Calculated properties

hybrid DFT (HSE06) gives a (100) film of Rb2AuCuTe2 (about 8 Å thick (on the ordered crystal's own axes), with Cs for the outermost Rb) an EA of 1.57 eV.
DD-RSH-CAM predicts that a neutral Te vacancy in Cs3TeO4F [P-43m] (36-atom cell) has a calculated largest gap near EF of 4.862 eV, a calculated energy gap between occupied and unoccupied states of 4.862 eV, a total spin moment ms of the cell of 6 μB and a maximum site-projected spin moment of 1.547 μB.
DFT (r2SCAN) predicts that a neutral Ag vacancy in La2YAg [C2/m] (32-atom cell) has a density of electronic states g(E) within roughly 0.4 eV on either side of the Fermi level of 1.156 states/eV per atom.
MS0 gives Al₂Ga₂Se₃S₂ [Cm, monoclinic] a density of electronic states g(E) within roughly 0.4 eV on either side of the Fermi level of 0.200 states/eV per atom.
DD-RSH-CAM gives a neutral O vacancy (next to 2 Ti) in Ba3Ti2MnO9 [P-3m1] (45-atom cell) (remark: doubtful) a calculated largest gap near EF of 2.416 eV.
r2SCAN+D4 gives the (010) surface of InGa4AlSb6 [Cm] (6.5 Å film) a surface energy of 0.58 J/m².
MACE-MPA-0 (machine-learned potential) gives Au4In2SnSb [I4/mmm] a compression modulus of 59 GPa.
PET-MAD-S 1.6 (machine-learned potential) gives Cu3AgIn4Te8 [R3m] a Debye temperature from elastic constants of 173.9 K.
hybrid DFT (HSE06) gives a slab model of the (010) surface of MgLa₂IrO₆ (thickness ≈ 8 Å, Se substituted for the outermost O) a net spin moment of 0.03 μ_B/atom.
DFT (r2SCAN) predicts that a slab model of the (110) surface of Ba₂AuP (~8 Å thick, indexed on the ordered crystal's axes, outermost P replaced by Sb) has a valence band maximum below the vacuum level of 3.08 eV.
DFT (PBEsol) predicts that the point defect Al_Mg⁰ in MgRh₂Al [P4/mmm, tetragonal] (calculated in a cell of 32 atoms) has a density of electronic states g(E) within roughly 0.4 eV on either side of the Fermi level of 0.289 states/eV per atom.
DFT (r2SCAN) predicts that the point defect F_B in La₃Rh₉B₂Sb [P3̄m1, trigonal] (1 in every 4 substituted) has a ΔE_sub of 0.43 eV.
DFT (PBEsol) gives a neutral He interstitial in BaMnWO6 [P312] (27-atom cell) a calculated largest gap near EF of 1.549 eV and a calculated energy gap between occupied and unoccupied states of 1.549 eV.
DFT (LDA) gives the point defect Sb_S⁰ in Ba₄SbS₂ [P2₁/m, monoclinic] (28-atom supercell, referenced to the pure elements) (remark: doubtful: it includes the strain energy of another functional's geometry) a defect formation energy of 1.74 eV.
optB86b-vdW predicts that ordered Pt₂Ge₀.₂Si₀.₈ [C2/m, monoclinic] has a density of electronic states g(E) within roughly 0.4 eV on either side of the Fermi level of 0.269 states/eV per atom.
PET-MAD-S 1.6 (machine-learned potential) predicts that Mg₂GaGe [P2₁/m, monoclinic] has a compression modulus of 56 GPa.
DFT (r2SCAN) gives Y₄Bi₃PS₄ [I4̄2m, tetragonal] a density ρ of 6.595 g cm⁻³, an average nearest-neighbour interatomic distance of 2.789 Å, a lattice parameter a of 5.768 Å, a unit cell dimension c of 17.28 Å, an average nearest-neighbor distance around Bi (CN = 4) of 2.884 Å and an average nearest-neighbor distance around P (CN = 4) of 2.884 Å.
PET-MAD-S 1.6 (machine-learned potential) gives the point defect In_Au (5-fold site) in La₂Au₃AgSi₄ [P4̄m2, tetragonal] (1 in every 12 substituted) a ΔE_sub of 1.39 eV.
r2SCAN+rVV10 predicts that the point defect Ni_Si (4-fold site) in Sr₂MgAu₄Si₃ [P4̄m2, tetragonal] (1 in every 12 substituted) (remark: doubtful) has a ΔE_sub of 1.37 eV.
hybrid DFT (HSE06) gives the point defect V_S⁰ (site 1 of 8) in ordered Cd₀.₇₅Hg₀.₂₅S [P1, triclinic] (32-atom supercell, referenced to the pure elements) (remark: doubtful: it includes the strain energy of another functional's geometry) a defect formation energy of 1.96 eV.
mTASK gives the (100) TiSi₂C₃ surface [Imm2, orthorhombic] (9.4 Å thick layer) a calculated E_gap of 1.49 eV.
hybrid DFT (HSE06) gives the (112̄0) In₂Ga₂AsSb₃ surface [P3m1, trigonal] (6.6 Å thick layer) a valence band maximum below the vacuum level of 5.30 eV.
r2SCAN+rVV10 gives AgSnSb [P3m1, trigonal] a lattice parameter a of 4.121 Å, a unit cell dimension c of 5.089 Å, a density ρ of 7.728 g cm⁻³, an average nearest-neighbour interatomic distance of 2.890 Å and an average nearest-neighbor distance around Ag (CN = 6) of 2.895 Å.
hybrid DFT (HSE06) gives the (100) InRhO₃ perovskite surface (10.8 Å thick layer) a surface energy of 1.63 J/m².